Calculated properties

Nb3Cr [Fm-3m], Cr-site Mn, 1 of 8 replaced by HSE06 => DOS near EF (about ±0.4 eV) 0.930 states/eV per atom
PbSnSSe [Cm], S-site P (site 1 of 2), 1 of 9 replaced by optPBE-vdW (remark: doubtful: it includes the strain energy of another functional's geometry) => substitutional energy 1.46 eV
SrMg2SnSi (100) surface [I4mm], 4.6-Å-thick slab by v2-sregTM => DOS near EF (about ±0.2 eV) 0.364 states/eV per atom
PtZn3 [Pmmn] by PBEsol => calculated band gap 0.00 eV
YbCu2 [P6_3/mmc] by r²SCAN+SOC => DOS near EF (about ±0.4 eV) 0.470 states/eV per atom
FeCuO3 (0001) surface [R-3], 18.2-Å-thick slab by PBEsol (remark: not the ground state) => net spin moment 0.57 μB/atom
Cr3GaHfSe8 [R3m], neutral F at an interstitial site, 26-atom host supercell, chemical potentials taken from the elemental phases by HSE06 (remark: doubtful: it includes the strain energy of another functional's geometry) => defect formation enthalpy ΔHf -1.03 eV
V2Se3SH2 [Pm] by r²SCAN+D3(BJ) => mean nearest-neighbour (NN) distance of selenium for a coordination number of 6 2.505 Å, mean nearest-neighbour (NN) distance of sulfur for a coordination number of 6 2.408 Å
LiAuS2 (010) surface [C2/m], 12.4-Å-thick slab by LDA => calculated band gap 0.41 eV
Cu4MnTe3Se [Cm] by PBEsol => DOS near EF (about ±0.4 eV) 0.426 states/eV per atom, spin polarisation near the Fermi level 40.96 %, largest single-site spin moment (m_max) 3.384 μB, energy of mixing ΔE_mix (reference states: Cu4MnSe4 and Cu4MnTe4, both in space group I-42m) 3.530 meV per atom
Ti6NiAg3Al2 [I4mm] by r²SCAN => calculated band gap 0.00 eV
Li3TaNb2Co3Al3 [Cc] by PBEsol => V/N 13.3 Å³/atom
SbAs3Te6 [P2_1/m] by r²SCAN+D3(BJ) => a-axis lattice constant 12.10 Å, cell parameter along the b axis 4.081 Å, unit-cell parameter c 13.20 Å
CsNa2Bi [R-3m], neutral missing Cs atom, 32-atom host supercell, chemical potentials taken from the elemental phases by HSE06 (remark: doubtful: it includes the strain energy of another functional's geometry) => defect formation enthalpy ΔHf 1.54 eV
Ca4Ag3Bi8 [P-4m2], neutral missing Ca atom (11-fold site), 30-atom host supercell, chemical potentials taken from the elemental phases by r²SCAN (remark: doubtful: it includes the strain energy of another functional's geometry) => defect formation enthalpy ΔHf 2.23 eV
TiV2C2 [R-3m] by HSE06 (remark: doubtful: it includes the strain energy of another functional's geometry) => E_f -0.81 eV/atom